Calculated properties

At the HSE06 level, the nitrogen vacancy in beta-Si3N4 (at the N site with 3 Si neighbors (average distance 1.73 Å), spin moment 0 μB in the +1 charge state and 1 μB in the 0 charge state) shows a mass-weighted displacement ΔQ between the charge states (+1/0) of 2.36 amu^½ Å and a largest displacement of an atom between the charge states (+1/0) of 0.23 Å. At the HSE06 level, an interface-adjacent H interstitial at the coherent Al0.25Ga0.75N/GaN(0001) heterointerface (2.7 Å inside GaN from interface 1, where its (0001) Ga face meets Al0.25Ga0.75N, bonds to 1 N in charge state +1 and to 3 Ga in charge state -1) (remark: one site in one model; its depth differs with its charge; this method missed its lab check; includes rebonding) shows a mass-weighted displacement ΔQ between the charge states (+1/-1) of 7.6 amu^½ Å. According to HSE06, an O vacancy near where SiO2 meets the (11-20) face of 4H-SiC (layer: amorphous SiO2, distance from interface 2: 2.2 Å, bonded atoms: 2 Si) (remark: one site in one model; one charge is only metastable; not converged with the cell's size; this method missed its lab check; includes rebonding) has a mass-weighted displacement ΔQ between the charge states (+2/0) of 10.8 amu^½ Å. According to HISS, an interstitial ruthenium atom in alpha-Al2O3 (space group R-3c, No. 167) (total magnetic moment 1 μB for q = +3 and 0 μB for q = +2, metastable configuration at q = +3) has a mass-weighted displacement ΔQ between the charge states (+3/+2) of 0.99 amu^½ Å and a largest displacement of an atom between the charge states (+3/+2) of 0.08 Å.